First-principles data

SiHCl₃* → SiHCl₂* + Cl* on W(110) was studied in RPBE//rev-vdW-DF2 (remark: it probably has a faster way to split; the saddle is mainly another motion than the bond's breaking), where its Ea,app (from the gas-phase reactant) equals 0.73 eV.
Within r²SCAN+rVV10//rev-vdW-DF2, scission of AlH₂Br* into AlH₂* and Br* on γ-TiAl(110) terminated by Al (remark: the same calculation in rev-vdW-DF2 missed its lab check; the slab's lower magnetic state isn't used) is found to have an Ea,app (from the gas-phase reactant) of -1.87 eV.
Within RPBE//rev-vdW-DF2, the reaction Si₃H₈* → SiH₃SiHSiH₃* + H* on Ru/Si-terminated CsCl-type RuSi(110) (remark: the surface itself rearranges; it probably has a faster way to split) is found to have an Ea,app (from the gas-phase reactant) of -1.65 eV.
the surface reaction NH₃_ads → NH₂_ads + H_ads on Mo(110) with 1.7 × 10¹⁴ cm⁻² of preadsorbed C₆H₆ (periodic surface cell of 1.75 square nanometres) was studied in r²SCAN+rVV10//rev-vdW-DF2 (remark: the same calculation in rev-vdW-DF2 missed its lab check on clean surfaces' barriers; any barrier to entering the layer is left out), where its Ea,app (from the gas-phase reactant) equals -0.25 eV.
conversion of the ring species cyclo[C(CH₂CH₃)CH₂CH₂CH₂CH]* to cyclo[C(CH₂CH₃)CH₂CH₂CHCH]* with release of H* onto Ir(111) was studied in RPBE//rev-vdW-DF2, where its Ea,app (from the gas-phase reactant) equals 0.88 eV.
Within r²SCAN+rVV10//rev-vdW-DF2, the reaction Ru(EtCp)(dmpd)* → Ru(cyclo[C(CHCH3)CHCHCHCH])(dmpd)* + H* on Ru(0001) precovered with 1.3 (EtCp) per nm² (1.59 nm² cell, dmpd: 2,4-dimethylpentadienyl) (remark: the same calculation in rev-vdW-DF2 missed its lab check on clean surfaces' barriers; any barrier to entering the layer is left out) is found to have an Ea,app (from the gas-phase reactant) of -1.07 eV.
Within rev-vdW-DF2, the dissociation of adsorbed Ni(CO)₄ into adsorbed Ni(CO)₃ and CO on mixed Al/Ni-terminated NiAl(110) precovered with 12.8 aluminum atoms per nm² (periodic surface cell of 0.94 square nanometres) (remark: this method missed its lab check on clean surfaces' barriers; the saddle has no imaginary mode on a rigid slab; the surface itself rearranges) is found to have an Ea,app (from the gas-phase reactant) of -0.25 eV.
Within RPBE//rev-vdW-DF2, bond scission in SiBr₃CH₃* giving SiBr₃* and CH₃* on C49-TiSi₂(021) terminated by Si atoms (lattice constants a < c < b) is found to have an Ea,app (from the gas-phase reactant) of 2.03 eV.
the reaction Co(CO)3(NO)* → Co(CO)3* + NO* on Co/Si-terminated CoSi(100) precovered with 6.8 Cl per nm² (periodic surface cell of 1.17 square nanometres) was studied in rev-vdW-DF2 (remark: this method missed its lab check on clean surfaces' barriers; the surface itself rearranges; the layer rearranges into a higher form than its reference, and a lower one may exist), where its Ea,app (from the gas-phase reactant) equals -0.05 eV.
the bond-breaking step that turns adsorbed CH₃CH₂CH₃ into adsorbed CH₃CH₂CH₂ plus hydrogen adatom on Ni/Si-terminated NiSi(111) was studied in RPBE//rev-vdW-DF2, where its Ea,app (from the gas-phase reactant) equals 1.48 eV.
Within RPBE//rev-vdW-DF2, the reaction MoO2Cl2* → MoOCl2* + O* on Si-terminated tetragonal MoSi2(112) precovered with 16.9 Si per nm² (1.24 nm² cell) (remark: the layer has a lower arrangement that the search missed; the saddle has no imaginary mode on a rigid slab; the surface itself rearranges; counts from the reactant's rearranged layer; the top may be too high, as its layer is in a higher form than the reactant's; the saddle is mainly another motion than the bond's breaking; further bonds break past the saddle) is found to have an Ea,app (from the gas-phase reactant) of -0.44 eV.
Within RPBE//rev-vdW-DF2, the bond-breaking step that turns adsorbed AlH(CH₃)F into adsorbed AlH(CH₃) plus fluorine adatom on Al/Ir-terminated IrAl(110) (remark: the saddle has no imaginary mode on a rigid slab) is found to have an Ea,app (from the gas-phase reactant) of -1.37 eV.
the reaction Cu(iPr-amd)* → Cu(CH3CH(CH2)NC(CH3)NCH(CH3)CH3)* + H* on Al-terminated θ-CuAl2(001) precovered with 3.8 CH3 per nm² (1.83 nm² cell, iPr-amd: N,N'-diisopropylacetamidinate) was studied in rev-vdW-DF2 (remark: this method missed its lab check on clean surfaces' barriers; the surface itself rearranges; the search may have missed a lower arrangement of the layer), where its Ea,app (from the gas-phase reactant) equals -2.74 eV and its TS energy shift, covered minus clean surface, gas-referenced equals 0.13 eV.
loss of one I from SiI₃OC(CH₃)(CHC(CH₃)(O))* to form SiI₂OC(CH₃)(CHC(CH₃)(O))* and I* on Si-terminated CoSi₂(111) was studied in rev-vdW-DF2 (remark: this method missed its lab check), where its Ea,app (from the gas-phase reactant) equals -1.01 eV.
the elementary step RhCl(CO)₂* → RhCl(CO)* + CO* on Rh(111) at an B precoverage of 23.8 nm⁻² (periodic surface cell of 1.01 square nanometres) was studied in optB88-vdW//rev-vdW-DF2 (remark: the same calculation in rev-vdW-DF2 missed its lab check on clean surfaces' barriers; the layer has a lower arrangement that the search missed; the barrier may be too high, as the path starts above the reactants' lowest state; the surface itself rearranges; the layer rearranges into a lower form than its reference), where its Ea,app (from the gas-phase reactant) equals -3.33 eV and its TS energy shift, covered minus clean surface, gas-referenced equals -0.07 eV.
SiBrI₃* → SiI₃* + Br* on the Si-terminated NbSi₂(101̄2) surface was studied in RPBE//rev-vdW-DF2 (remark: the path may rise further; it probably has a faster way to split; only an estimate, as no saddle converged; further bonds break past the saddle), where its Ea,app (from the gas-phase reactant) equals 0.41 eV.